Sr3Mg6In5 [Immm] was studied in r2SCAN, where its In–In nearest-neighbor distance equals 2.92 Å, its first-neighbor distance r(Mg–In) equals 2.92 Å and its first-neighbor distance r(Sr–In) equals 3.48 Å.

CsTcF<sub>6</sub> [R-3m] was studied in r2SCAN, where its first-neighbor distance r(Tc–F) equals 1.88 Å and its first-neighbor distance r(Cs–F) equals 3.11 Å.

Within r2SCAN, Ta<sub>2</sub>Nb<sub>5</sub>Al [I4/mmm] is found to have a first-neighbor distance r(Ta–Nb) of 2.84 Å, a first-neighbor distance r(Nb–Al) of 2.86 Å and a Nb–Nb nearest-neighbor distance of 2.86 Å.

Within r2SCAN, AuZn6Ga12 [R-3] is found to have a first-neighbor distance r(Zn–Ga) of 2.57 Å and a first-neighbor distance r(Au–Ga) of 2.62 Å.

Within r2SCAN, BaAg6Sb2 [P4/mmm] is found to have a first-neighbor distance r(Ag–Sb) of 2.80 Å, an Ag–Ag nearest-neighbor distance of 2.85 Å and a first-neighbor distance r(Ba–Sb) of 3.71 Å.

Within r2SCAN+rVV10, La<sub>6</sub>Sb<sub>2</sub>Te<sub>3</sub>Se [C2/m] is found to have a first-neighbor distance r(La–Se) of 3.07 Å, a first-neighbor distance r(La–Sb) of 3.18 Å and a first-neighbor distance r(La–Te) of 3.25 Å.

Within r2SCAN, SrRu4P12 [Im-3] is found to have a P–P nearest-neighbor distance of 2.27 Å, a first-neighbor distance r(Ru–P) of 2.37 Å and a first-neighbor distance r(Sr–P) of 3.13 Å.

Within r2SCAN, Y<sub>3</sub>ZrNi<sub>8</sub> [R3m] is found to have a Ni–Ni nearest-neighbor distance of 2.46 Å, a first-neighbor distance r(Y–Ni) of 2.88 Å and a first-neighbor distance r(Zr–Ni) of 2.89 Å.

Within r2SCAN, Zr<sub>6</sub>Co<sub>2</sub>Rh [Immm] is found to have a first-neighbor distance r(Zr–Co) of 2.44 Å and a first-neighbor distance r(Zr–Rh) of 2.71 Å.

Ti<sub>2</sub>NbNi [P4/mmm] was studied in r2SCAN, where its first-neighbor distance r(Ti–Ni) equals 2.64 Å and its first-neighbor distance r(Ti–Nb) equals 2.79 Å.

Within r2SCAN, Au3Cd [I4/mmm] is found to have an Au–Au nearest-neighbor distance of 2.92 Å and a first-neighbor distance r(Au–Cd) of 2.92 Å.

Sr2CaPt2 [P4/mbm] was studied in r2SCAN, where its Pt–Pt nearest-neighbor distance equals 2.80 Å, its first-neighbor distance r(Ca–Pt) equals 3.10 Å and its first-neighbor distance r(Sr–Pt) equals 3.20 Å.

LuY<sub>3</sub>S<sub>4</sub> [C2/m] was studied in r2SCAN, where its first-neighbor distance r(Lu–S) equals 2.69 Å and its first-neighbor distance r(Y–S) equals 2.75 Å.

YbReO<sub>3</sub> [Pnma] was studied in r2SCAN, where its first-neighbor distance r(Re–O) equals 2.03 Å and its first-neighbor distance r(Yb–O) equals 2.28 Å.

Within r2SCAN+rVV10, Ba<sub>2</sub>FePaS<sub>5</sub> [Cmc2<sub>1</sub>] is found to have a first-neighbor distance r(Fe–S) of 2.29 Å, a first-neighbor distance r(Pa–S) of 2.64 Å and a first-neighbor distance r(Ba–S) of 3.05 Å.

Co<sub>4</sub>Ni [I4/m] was studied in r2SCAN, where its Co–Co nearest-neighbor distance equals 2.46 Å and its first-neighbor distance r(Co–Ni) equals 2.47 Å.